Computed values

Crystal	System	Method	Remark	Result
bare W(110)	reaction MoCl5 → MoCl4* + Cl* at a full inhibitor layer of butylphosphonic acid (bound by BuPO3H2 → PC4H10O3* + ½ H2; 5.4 per nm²), 1.48 nm² cell	rev-vdW-DF2//r²SCAN+rVV10	not checked against measurements; a product has no bond to the surface, and might desorb; other bonds change too	reaction energy (from the separated reactants to the adsorbed products) -1.08 eV
H abstraction from CH<sub>3</sub>OH* to give CH<sub>3</sub>O* and H* on Ru(0001) bearing 1.3 PhEt per nm²	1.59 nm² cell, PhEt: ethylbenzene	rev-vdW-DF2	not checked against measurements	reaction energy (each species adsorbed separately) -0.65 eV
dissociation of adsorbed CHCCH into adsorbed CHC and CH on the Si-terminated TaSi<sub>2</sub>(10-12) surface	-	r²SCAN+rVV10//rev-vdW-DF2	not checked against measurements; the surface itself rearranges	reaction energy (each species adsorbed separately) -0.33 eV
elementary step Mo(CO)2(NO)* + * → Mo(CO)2* + NO* on Mo(321)	-	r²SCAN+rVV10//rev-vdW-DF2	this method puts whole depositions too far uphill	reaction energy (each species adsorbed separately) 0.06 eV